DFT results

Within vdW-DF-C09, monoclinic hafnium vanadium sulfide (HfVS4) [P2/m] is found to have a cell volume per atom of 18.8 Å3/atom.
orthorhombic cobalt carbide (Co2C) [Pnnm] was studied in OFR2, where its DOS within ~0.2 eV of EF equals 0.937 states/eV per atom.
Within r²SCAN, rhombohedral KZn2BO3Cl2 [R32] (remark: without LO-TO splitting) is found to have a highest phonon wavenumber at q = 0 (without LO–TO splitting) of 1269 cm-1.
Within r2SCAN+SOC, hexagonal ordered MoAs0.4P0.6 [P-6m2] (using the Ta5As2P3 cell parameters) is found to have a DOS within ~0.2 eV of EF of 0.487 states/eV per atom.
Within sX-LDA, tetragonal Ba2ScO3Cl [P4/nmm] is found to have a computed minimum direct band gap of 5.001 eV.
BaPtH2 [R-3m] was studied in HSE, where its lattice parameter a equals 4.686 Å, its lattice constant c equals 12.26 Å, its crystal density equals 7.148 g/cm3 and its mean distance to the closest neighbouring atom equals 1.920 Å.
Within SevenNet-0 (machine-learned potential), orthorhombic Rh-Ni-Ag compound RhNiAg4 [Pmmm] is found to have a formation energy of 0.23 eV per atom.
cubic Ti-Mn-Ir-Sn compound TiMnIrSn [F-43m] was studied in r²SCAN, where its lattice parameter a equals 6.195 Å, its crystal density equals 11.56 g/cm3, its mean distance to the closest neighbouring atom equals 2.682 Å and its mean interatomic distance between iridium and its 8 nearest neighbouring atoms equals 2.682 Å.
Within r²SCAN, In3PAsN [Imm2] is found to have a formation energy of -0.13 eV per atom.
orthorhombic Pt-Ag-Ti-Cu compound Pt4AgTiCu4 [Pmmm] (under biaxial strain of -1.5% in the (100) plane) was studied in DFT-LDA, where its DOS within ~0.2 eV of EF equals 0.501 states/eV per atom.
monoclinic ordered Zr2In0.5Ga0.5 [C2/m] was studied in PET-OMat-S (machine-learned potential), where its bulk modulus B equals 91 GPa.
orthorhombic scandium molybdenum nitride (ScMoN3) [Ama2] was studied in DD-RSH-CAM, where its computed minimum direct band gap equals 2.524 eV.
CsGaS2 [C2] was studied in GGA-PBEsol, where its formation energy equals -1.08 eV per atom.
Within GGA-PBEsol, monoclinic silver actinium scandium selenide (Ag2AcScSe4) [P2/m] is found to have a formation energy of -1.06 eV per atom.
orthorhombic Cr-Ir compound CrIr2 [Fmmm] was studied in RPA@PBEsol (remark: doubtful: it includes the strain energy of another functional's geometry), where its formation energy equals -0.18 eV per atom.
Within EV93, monoclinic Zn6S2Te3Se [Cm] is found to have a computed minimum direct band gap of 1.069 eV.